Calculated properties

Nb2InO4F2 [No. 141], start: r²SCAN by G0W0@r²SCAN => quasiparticle residue ZF at the Fermi surface in G₀W₀ starting from r2SCAN 0.55, G0W0/r2SCAN relative band narrowing at EF 3 %, width of the occupied bands in r²SCAN-based single-shot GW 0.71 eV
ordered Hf0.5Zr0.5 [No. 187], start: r²SCAN by G0W0@r²SCAN => quasiparticle residue ZF at the Fermi surface in G₀W₀ starting from r2SCAN 0.69, G0W0/r2SCAN relative band narrowing at EF 5 %, width of the occupied bands in r²SCAN-based single-shot GW 6.77 eV
Ta5Sb3As [No. 8], start: r²SCAN by G0W0@r²SCAN => quasiparticle residue ZF at the Fermi surface in G₀W₀ starting from r2SCAN 0.73, G0W0/r2SCAN relative band narrowing at EF 2 %, width of the occupied bands in r²SCAN-based single-shot GW 6.91 eV
NbPbSr2O6 [No. 14], start: r²SCAN by G0W0@r²SCAN => quasiparticle residue ZF at the Fermi surface in G₀W₀ starting from r2SCAN 0.58, G0W0/r2SCAN relative band narrowing at EF -5 %, width of the occupied bands in r²SCAN-based single-shot GW 1.04 eV
YCo2B2 [I4/mmm], start: r²SCAN by G0W0@r²SCAN => quasiparticle residue ZF at the Fermi surface in G₀W₀ starting from r2SCAN 0.66, G0W0/r2SCAN relative band narrowing at EF 16 %, width of the occupied bands in r²SCAN-based single-shot GW 5.96 eV